Simulation summary

We ran r2SCAN on B4O8Si [I-42m] and found that its theoretical band gap is 6.3 eV.
When the (301) surface of Tl2GeTe4 [Pnma] is calculated with r2SCAN+rVV10 (remark: perhaps lowered by a distortion), the surface energy per unit area is 0.3 J m-2.